gaseous NbF5(PH3), name: pentafluoro(phosphine)niobium / ωB97X-D3(BJ) / Hirshfeld charge of the niobium atom: 1.00 e / minimum Hirshfeld charge on a single F atom: -0.26 e / highest net charge on an individual fluorine atom from Hirshfeld population analysis: -0.22 e / Hirshfeld charge on PH3: 0.27 e